DFT results

O vacancy with added H near the amorphous HfO2/amorphous Al2O3 interface, 5.0 Å deep in a-Al2O3, measured from interface 1 by HSE06 (remark: one site in one model; shallow levels aren't counted; the passivant doesn't stay bonded at the defect; includes a wider rearrangement of the stack; its depth differs with its charge) -> stable charge state at the VBM of amorphous HfO2 3 e, most stable charge state when E_F lies at the CBM of a-HfO2 -1 e
O_i near the a-HfO2/a-SiO2 interface, distance to interface 1 = 5.3 Å, in a-HfO2, CN(O) = 2 at q = +2, CN(Hf) = 3 at q = -2 by r²SCAN (remark: one site in one model; shallow levels aren't counted; the defect moves or rebonds away from this site) -> stable charge state at the VBM of amorphous HfO2 2 e, most stable charge state when E_F lies at the CBM of a-HfO2 -2 e